At the PBEsol ΔSCF on r2SCAN+rVV10 geometries level, a surface Hf atom (bonded to 6 O, and to C of the adsorbate; 1.5 Å below the adsorbate-free surface's top heavy atom) beside intact adsorbed InMe3 on OH-terminated m-HfO2(-111) (terminal OH: 2.3 nm⁻², bridging OH: 2.3 nm⁻²) (areal coverage of 0.76 per square nanometer) (remark: its lab check passed, but had no case like this; less sure for a transition metal in a compound) shows a core-level Hf 4f7/2 binding-energy shift (relative to the substrate's own line) of -0.04 eV. At the HSE06 ΔSCF on r2SCAN+rVV10 geometries level, a Hf atom (bonded to 4 I, and to 2 O of the surface) of intact adsorbed HfI4 on a-SiO2 (4.1 Si-CH3/nm²) (areal coverage of 0.69 per square nanometer) (remark: not checked against measurements; one small patch, and a learned potential made the glass; at best metastable, as a reacted form is lower; less sure for a transition metal in a compound) shows a core-level Hf 4f7/2 binding-energy shift (relative to Hf bonded to 4 I in gaseous HfI4) of -1.48 eV. According to r2SCAN ΔSCF on r2SCAN+rVV10 geometries, a Hf atom (in H4HfN2; bonded to 2 N, and to 3 N of the surface) of the adsorbed product of the step N-H* + N-Hf(NH2)3* → (N)2Hf(NH2)2* + NH3 (earlier: HfCl4 binds at N-H and loses Cl as HCl, then NH3 replaces the grafted group's Cl with NH2, releasing HCl (three times)) on AlN(10-10) with one NH2 on each surface Al atom and one H on each surface N atom (areal coverage of 1.08 per square nanometer) (remark: not checked against measurements; the product may have lower forms; less sure for a transition metal in a compound) has a core-level Hf 4f7/2 binding-energy shift (relative to Hf bonded to 4 Cl in gaseous HfCl4) of -4.14 eV, an initial-state part of the Hf 4f7/2 shift (relative to Hf bonded to 4 Cl in gaseous HfCl4) of -3.07 eV and a final-state (screening) part of the Hf 4f7/2 shift (relative to Hf bonded to 4 Cl in gaseous HfCl4) of -1.07 eV.